Calculations on the B_i defect in c-BN (charge 0, C2v symmetry, atom: the defect's B, with 1 N and 2 B as neighbours) with r2SCAN meta-GGA yield a single-atom spring constant k_max along the stiffest direction with all other atoms clamped of 78.8 eV/Å², an on-site IFC (intermediate axis, other atoms fixed) of 42.8 eV/Å² and a lowest eigenvalue of the single-atom Hessian (all other atoms frozen) of 11.1 eV/Å². With r2SCAN meta-GGA, we obtain for C on N's site next to interstitial H in wurtzite AlN (space group P63mc) (charge +4, C1 symmetry, atom: the defect's H, with 1 C as neighbours) (remark: the structure may be metastable in r2SCAN) a single-atom spring constant k_max along the stiffest direction with all other atoms clamped of 34.9 eV/Å², an on-site IFC (intermediate axis, other atoms fixed) of 6.13 eV/Å², a lowest eigenvalue of the single-atom Hessian (all other atoms frozen) of 4.26 eV/Å² and a harmonic ZPE(H) − ZPE(D) of 96 meV. With r2SCAN meta-GGA, we obtain for the N_O-N_O complex in bixbyite In2O3 (charge +3, C2 symmetry, atom: the other of the defect's two N, with 1 N and 3 In as neighbours) a single-atom spring constant k_max along the stiffest direction with all other atoms clamped of 86.6 eV/Å², an on-site IFC (intermediate axis, other atoms fixed) of 5.85 eV/Å² and a lowest eigenvalue of the single-atom Hessian (all other atoms frozen) of 3.15 eV/Å².